Simulation summary

[SCAN+rVV10] BiCa2O6Sb (R-3): conduction-band effective mass = 0.60 m0
[DFT-PBEsol] Al2LiO6Ta (Pnnm): theoretical lowest direct band-gap energy E_dir = 3.872 eV
[BEEF-vdW] Se6SnTaTi (P3m1): volume = 25.8 A^3/atom
[hybrid DFT (HSE06)] CaHgI2 (R-3m), +4.5% equibiaxial strain in (11-20), other strain components zero: theoretical bandgap energy = 4.22 eV